DFT results

Calculations on neutral Vac_O (5-fold site) in cubic Nb1 O8 Sr6 (Fm-3m, #225) (30-atom cell, from the pure elements) with MACE-MPA-0 (machine-learned potential) yield a defect formation energy of 6.70 eV.
With optPBE-vdW, we obtain for a neutral Se vacancy (site 4 of 6) in HfPt3S2Se6 (Cm) (24-atom cell, from the pure elements) (remark: doubtful: it includes the strain energy of another functional's geometry) a defect formation energy of 1.62 eV.
With r2SCAN+rVV10, we obtain for a neutral O vacancy (site 1 of 3) in ScBi3O6 (P21/c) (40-atom cell, from the pure elements) a defect formation energy of 3.93 eV.
With HSE06, we obtain for neutral In_Au (next to 2 Au, 2 In and 4 Sb) in monoclinic Au2 In1 Sb1 (Pm, #6) (32-atom cell, from the pure elements) (remark: doubtful: it includes the strain energy of another functional's geometry) a defect formation energy of 0.11 eV.
Calculations on neutral Vac_Se in orthorhombic Ag1 S1 Sc1 Se2 Sr1 (Cmcm, #63) (36-atom cell, from the pure elements) with PET-OMAD-S (machine-learned potential) yield a defect formation energy of 2.76 eV.
With rev-vdW-DF2, we obtain for a neutral C vacancy (site 1 of 5) in Hf2Zr2MoC5 (R3m) (30-atom cell, from the pure elements) (remark: doubtful: it includes the strain energy of another functional's geometry) a defect formation energy of 1.29 eV.
With HSE06, we obtain for neutral Rh_Pt in tetragonal Pt1 Rh1 Si2 Y1 (I-4m2, #119) (25-atom cell, from the pure elements) (remark: doubtful: it includes the strain energy of another functional's geometry) a defect formation energy of -0.41 eV.
With r2SCAN, we obtain for neutral Vac_Mg in cubic Mg1 Ni4 Ti1 (F-43m, #216) (24-atom cell, from the pure elements) a defect formation energy of 2.02 eV.
With PBEsol, we obtain for neutral Pb_Zr (7-fold site) in hexagonal As1 Pb3 Zr5 (P6_3/mcm, #193) (36-atom cell, from the pure elements) a defect formation energy of 2.97 eV.
With SevenNet-0 (machine-learned potential), we obtain for neutral Ga_Sc (next to 2 Ga, 1 Se and 3 Te) in monoclinic Ga1 Sc4 Se1 Te2 (P2/m, #10) (32-atom cell, from the pure elements) a defect formation energy of 1.52 eV.
With r2SCAN, we obtain for neutral Ti_Ta in hexagonal Al1 N1 Ta1 Ti1 (P-6m2, #187) (32-atom cell, from the pure elements) a defect formation energy of -1.24 eV.
With r2SCAN+D3(BJ), we obtain for neutral Vac_Al in monoclinic Al1 Sb1 Se4 (C2/m, #12) (36-atom cell, from the pure elements) a defect formation energy of 3.45 eV.
With PBEsol, we obtain for neutral Vac_Ni in trigonal Co7 Ni2 (P-31m, #162) (27-atom cell, Ni-rich) a defect formation energy of 2.00 eV.
Calculations on neutral Sc_i in cubic Ba2 Ir1 O6 Sc1 (Fm-3m, #225) (30-atom cell, from the pure elements) with SevenNet-l3i5 (machine-learned potential) yield a defect formation energy of -1.03 eV.
With PET-OMat-S (machine-learned potential), we obtain for neutral Al_Hf in orthorhombic Al3 Hf2 Ti2 (Cmmm, #65) (28-atom cell, from the pure elements) a defect formation energy of 0.39 eV.
Calculations on a neutral Ti vacancy in Ti2FeCoSb2 (I-42d) (24-atom cell, from the pure elements) with PBEsol (remark: doubtful) yield a defect formation energy of 3.06 eV.